DFT results

zinc blende carborundum, substitutional Cu impurity at the Si site (CuSi), 1/27 substitution by DFT (r2SCAN) (remark: doubtful) -> total spin magnetic moment of the cell 0.185 μ_B, highest spin magnetic moment among all atomic sites 0.038 μ_B
AgCuHgSnTe4 [I-4, tetragonal], neutral Sn vacancy (VSn), periodic cell with 32 atoms by r2SCAN+rVV10 (remark: doubtful: the moment doesn't fit the electron count, so bands are partly filled on this k-mesh) -> total spin magnetic moment of the cell 0.750 μ_B, highest spin magnetic moment among all atomic sites 0.071 μ_B
chalcopyrite cadmium silicon diarsenide [I-42d, tetragonal], substitutional Sn impurity at the Cd site (SnCd), 1/8 substitution by DFT (LDA) (remark: doubtful) -> total spin magnetic moment of the cell 0.000 μ_B
CaV2O5 [P2_1/m, monoclinic], substitutional Co impurity at the Ca site (Co_Ca), 1/4 substitution by BLYP (remark: doubtful: the moment doesn't fit the electron count, so bands are partly filled on this k-mesh) -> total spin magnetic moment of the cell 2.868 μ_B, highest spin magnetic moment among all atomic sites 2.322 μ_B
SrNi2F6 [P-31m], Pt substituting for Ni, 1 in 6 by AM05+U -> total spin magnetic moment of the cell 8 μ_B, highest spin magnetic moment among all atomic sites 1.853 μ_B
In5GaP2Sb4 [Pmm2], Cd substituting for In (site 4 of 5), 1 in 10 by r2SCAN+D3(BJ) (remark: doubtful) -> total spin magnetic moment of the cell 0.111 μ_B, highest spin magnetic moment among all atomic sites 0.027 μ_B
copper zinc tin sulphide [Pmn2_1, orthorhombic], substitutional Cl impurity at the S site (ClS) (site 3 of 3), 1/16 substitution by r2SCAN+rVV10 -> total spin magnetic moment of the cell 1 μ_B, highest spin magnetic moment among all atomic sites 0.165 μ_B
K2BaMnV2O8 [P-3m1, trigonal], neutral vanadium vacancy (Vac_V), periodic cell with 28 atoms by r2SCAN+rVV10 -> total spin magnetic moment of the cell 5 μ_B
TiS2I2 [C2/m], neutral Ti-on-I antisite, 30-atom cell by vdW-DF-cx -> total spin magnetic moment of the cell 3 μ_B, highest spin magnetic moment among all atomic sites 1.306 μ_B
MgC2 [P42/mnm], Au substituting for Mg, 12.5% Au by BEEF-vdW -> total spin magnetic moment of the cell 0.956 μ_B, highest spin magnetic moment among all atomic sites 0.396 μ_B
In3Ga4AlN8 [P3m1, trigonal], neutral Ga vacancy (VGa) (site 4 of 4), periodic cell with 48 atoms by DFT (r2SCAN) -> total spin magnetic moment of the cell 2.997 μ_B, highest spin magnetic moment among all atomic sites 0.501 μ_B
molybdic anhydride [P1, triclinic], neutral Mo vacancy (VMo) (site 3 of 4), periodic cell with 32 atoms by DFT (r2SCAN) -> total spin magnetic moment of the cell 4 μ_B, highest spin magnetic moment among all atomic sites 1.199 μ_B
indium gallium zinc oxide [R3m, rhombohedral], substitutional Nb impurity at the In site (NbIn), 1/4 substitution by r2SCAN+rVV10 (remark: doubtful: the moment doesn't fit the electron count, so bands are partly filled on this k-mesh) -> total spin magnetic moment of the cell 1.514 μ_B, highest spin magnetic moment among all atomic sites 0.854 μ_B
Ga5AlAs3Sb3 [Pm], Fe substituting for Ga (site 3 of 5), 1 in 10 by DFT (PBEsol) (remark: doubtful: the moment doesn't fit the electron count, so bands are partly filled on this k-mesh) -> total spin magnetic moment of the cell 3.212 μ_B, highest spin magnetic moment among all atomic sites 2.622 μ_B
RbP2H3O6 [P-1, triclinic], substitutional Si impurity at the P site (SiP) (site 2 of 2), 1/4 substitution by mBEEF -> total spin magnetic moment of the cell 0.999 μ_B, highest spin magnetic moment among all atomic sites 0.116 μ_B
Rb3Mn2Br7 [I4/mmm], neutral Mn vacancy, 24-atom cell by DFT (r2SCAN) (remark: not the ground state) -> total spin magnetic moment of the cell 13 μ_B, highest spin magnetic moment among all atomic sites 4.315 μ_B
Ac2NOCl [P3m1], neutral N interstitial, 30-atom cell by DFT (PBEsol) -> total spin magnetic moment of the cell 1 μ_B, highest spin magnetic moment among all atomic sites 0.226 μ_B
Cr5Te6Se2 [C2/m, monoclinic], neutral Te antisite on the Cr site (TeCr) (next to 2 Se and 4 Te), periodic cell with 26 atoms by hybrid DFT (HSE06) -> total spin magnetic moment of the cell 26.2 μ_B, highest spin magnetic moment among all atomic sites 3.387 μ_B
xifengite (Fe5Si3), substitutional Al impurity at the Fe site (AlFe) (15-fold site), 1/20 substitution by DFT (LDA) (remark: doubtful) -> total spin magnetic moment of the cell 24.01 μ_B
MgCoCrS4 [Imma, orthorhombic], neutral S vacancy (VS) (next to 2 Co, 1 Cr and 1 Mg), periodic cell with 28 atoms by DFT (r2SCAN) (remark: doubtful: the moment doesn't fit the electron count, so bands are partly filled on this k-mesh) -> total spin magnetic moment of the cell 13.89 μ_B, highest spin magnetic moment among all atomic sites 2.882 μ_B
yavapaiite-type BaHfP2O8, substitutional Ge impurity at the P site (GeP), 1/6 substitution by DFT (r2SCAN) -> total spin magnetic moment of the cell 1 μ_B, highest spin magnetic moment among all atomic sites 0.755 μ_B
kesterite-type Ag2ZnGeSe4, substitutional As impurity at the Se site (AsSe), 1/16 substitution by r2SCAN+rVV10 -> total spin magnetic moment of the cell 1 μ_B, highest spin magnetic moment among all atomic sites 0.275 μ_B
YAlO3 [Pnma], Zn substituting for Al, 1 in 8 by DFT (r2SCAN) -> total spin magnetic moment of the cell 1 μ_B, highest spin magnetic moment among all atomic sites 0.165 μ_B
Ga4Al3N7 [Cm, monoclinic], substitutional Mn impurity at the Al site (MnAl) (site 2 of 3), x_Mn = 16.7% by DFT (LDA) -> total spin magnetic moment of the cell 4 μ_B, highest spin magnetic moment among all atomic sites 3.322 μ_B